{"compound": "ordered TiGe1.5Si0.5(112) surface", "space_group": "Pmma, no. 51", "method": "PBEsol", "surface energy γ [J m-2]": 1.5}
{"compound": "N2 O1 S3(010) surface", "space_group": "Cc, no. 9", "method": "r2SCAN+rVV10", "remark": "perhaps lowered by a distortion", "surface energy γ [J m-2]": 0.2}
{"compound": "YCrTeO6", "space_group": "P-31c", "system": "(10-10) surface", "method": "r2SCAN+U", "surface energy γ [J m-2]": 1.5}
{"compound": "Rh1 W1(100) surface", "space_group": "Pmma, no. 51", "method": "r²SCAN", "surface energy γ [J m-2]": 2.6}
{"compound": "B4 Mn3 Mo3(122) surface", "space_group": "Amm2, no. 38", "method": "r²SCAN", "surface energy γ [J m-2]": 2.9}
{"compound": "Al3 Cu1 La1(100) surface", "space_group": "I4mm, no. 107", "method": "r²SCAN", "surface energy γ [J m-2]": 1.4}
{"compound": "hexagonal hafnium diboride(0001) surface", "method": "r²SCAN", "surface energy γ [J m-2]": 4.1}
{"compound": "ordered Mg0.25Cd0.75S(210) surface", "space_group": "P-43m, no. 215", "method": "r2SCAN+rVV10", "surface energy γ [J m-2]": 0.8}
{"compound": "Ag2 Y1(110) surface", "space_group": "I4/mmm, no. 139", "method": "r2SCAN+rVV10", "surface energy γ [J m-2]": 1.2}
{"compound": "Ag5Hg", "space_group": "Cmmm", "system": "(151) surface", "method": "r2SCAN+rVV10", "surface energy γ [J m-2]": 1.2}
{"compound": "Ba4 Bi1 S2(001) surface", "space_group": "Cmcm, no. 63", "method": "LDA", "surface energy γ [J m-2]": 0.6}
{"compound": "Al9 Mg3 Ni2(121) surface", "space_group": "Immm, no. 71", "system": "nonmagnetic calculation", "method": "r2SCAN+rVV10", "remark": "perhaps lowered by a distortion", "surface energy γ [J m-2]": 1.1}